First-principles data

When fluorite-type platinum dialuminide (space group #225) is calculated with PBEsol+SOC, the DOS near EF (about ±0.2 eV) is 0.392 states/eV per atom and the average electron speed at the Fermi level is 9.420 10⁵ m/s.
When C11b niobium disilicide (space group #139) is calculated with DFT (PBEsol), the DOS near EF (about ±0.2 eV) is 0.313 states/eV per atom and the average electron speed at the Fermi level is 6.719 10⁵ m/s.
We ran DFT (PBE) on a (001) slab of TaNbW2 intermetallic (space group #15) (6.9 Å thick film) and found that its DOS near EF (about ±0.2 eV) is 0.995 states/eV per atom.
When Ir2P (space group Fm-3m) is calculated with DFT (PBEsol), the DOS near EF (about ±0.2 eV) is 0.309 states/eV per atom and the average electron speed at the Fermi level is 9.691 10⁵ m/s.
We ran r2SCAN meta-GGA on Al (space group Fm-3m) and found that its DOS near EF (about ±0.2 eV) is 0.351 states/eV per atom and its average electron speed at the Fermi level is 15.38 10⁵ m/s.
When an ultrathin sheet of Fe2PCl (space group #99) (2 ML) is calculated with DFT (PBE), the DOS near EF (about ±0.2 eV) is 0.652 states/eV per atom, the spin polarisation near the Fermi level is -16.87 % and the largest local magnetic moment (spin contribution) is 2.132 Bohr magnetons.
When orthorhombic platinum monogermanide is calculated with optB86b-vdW, the DOS near EF (about ±0.2 eV) is 0.256 states/eV per atom.
We ran DFT (PBE) on a (11-20) slab of AlB2-type DyGa2 (4.3 Å thick film) (remark: doubtful) and found that its DOS near EF (about ±0.2 eV) is 2.621 states/eV per atom.
We ran DFT-LDA on a (001) slab of Cr3Se4 (chromium selenide) (space group #12) (16.8 Å thick film) and found that its DOS near EF (about ±0.2 eV) is 0.481 states/eV per atom, its spin polarisation near the Fermi level is 30.15 % and its largest local magnetic moment (spin contribution) is 3.496 Bohr magnetons.
We ran DFT-LDA on an ultrathin sheet of NbWSe4 (niobium tungsten selenide) (space group #59) (1 monolayer) and found that its DOS near EF (about ±0.2 eV) is 0.603 states/eV per atom.
When a (11-20) slab of AuCuSnBi intermetallic (space group #156) (6.5 Å thick film) is calculated with DFT (PBEsol), the DOS near EF (about ±0.2 eV) is 0.522 states/eV per atom.
When the (100) surface of PtNiAl2 (space group P21) (4.7 Å film) is calculated with DFT (PBE), the DOS near EF (about ±0.2 eV) is 0.556 states/eV per atom.
When PbSn4 intermetallic (space group #119) is calculated with DFT (PBEsol) (remark: doubtful), the DOS near EF (about ±0.2 eV) is 0.130 states/eV per atom.
When a (010) slab of CrNiTe2 (chromium nickel telluride) (space group #44) (5.7 Å thick film) is calculated with DFT (PBEsol), the DOS near EF (about ±0.2 eV) is 0.847 states/eV per atom, the spin polarisation near the Fermi level is 16.56 % and the largest local magnetic moment (spin contribution) is 4.173 Bohr magnetons.
When the (010) surface of TiNbGe2 (space group Cmmm) (9.4 Å film) is calculated with DFT (PBEsol), the DOS near EF (about ±0.2 eV) is 0.672 states/eV per atom.
We ran optB88-vdW on an ultrathin sheet of TaMoSe4 (tantalum molybdenum selenide) (space group #8) (2 ML) and found that its DOS near EF (about ±0.2 eV) is 0.583 states/eV per atom.